First-principles data

MnRuCl6 (R3) by r²SCAN+rVV10 -> computed bandgap 0.00 eV
TlNa (#227) by GGA-PBEsol -> ΔHf -0.13 eV/atom; vs expt.: formation enthalpy -33.08 kJ/mol (298 K)
half-Heusler ZrPdPb (F-43m) by r²SCAN -> ΔHf -0.64 eV/atom
HfNAt (Pmmn) by HSE -> computed minimum vertical gap between the valence and conduction bands 1.94 eV
ZnLa3Br3 (#221) by r²SCAN -> atomic volume 32.9 A^3/atom
PbRbF3 (#173) by r²SCAN -> net spin moment 0.00 Bohr magnetons per atom
Cr2CCl2 (#166) by r²SCAN -> largest site-resolved magnetic moment 2.39 μB, saturation magnetisation μ_0M_s 0.00 T
Al3Sc3LiSi2 (#38) by GGA-PBE -> net spin moment 0.00 Bohr magnetons per atom
VNa3O4 (#121) by PET-OMat, harmonic (on a structure that the potential relaxed and DFT didn't) -> minimum optical mode frequency at Γ from a machine-learning force field (MLFF, imaginary modes negative) 133 cm⁻¹, highest zone-centre mode wavenumber from an ML force field neglecting LO/TO splitting 791 cm⁻¹, lowest phonon frequency at cell-doubling wavevectors from a machine-learning potential (negative if imaginary) 53 cm⁻¹, largest imaginary phonon frequency from a machine-learning potential (given as negative, 0 if none) 0 cm⁻¹, MLIP maximum phonon frequency 845 cm⁻¹, first moment of the normalised phonon DOS from a machine-learned potential 319 cm⁻¹
Mo2Pa2O11 (#25) by r²SCAN -> atomic volume 23.8 A^3/atom
V3GaO6 (#1) by r²SCAN+U+rVV10 -> atomic volume 10.0 A^3/atom
PbB4O7 (#31) by HSE -> computed minimum vertical gap between the valence and conduction bands 6.28 eV, computed SOC-corrected band gap 5.06 eV, density 5.86 g/cm3, energy relative to competing phases -41 meV/atom; vs expt.: density 5.85 g/cm³
CoNiLu2O6 (#14) by HSE -> atomic volume 10.3 A^3/atom
beta-Mn2V2O7 (C2/m) by r²SCAN -> computed minimum vertical gap between the valence and conduction bands 1.03 eV; vs expt.: Mn2V2O7 (phase not stated): smallest direct gap 1.75 eV (film, optical, Tauc plot)
FeCuCl4 (#112) by r²SCAN -> density 2.92 g/cm3, energy relative to competing phases -37 meV/atom, crystal binding energy relative to isolated atoms 3.27 eV/atom
Mn5Zn3O8 (#5) by GGA-PBE -> ΔHf -1.37 eV/atom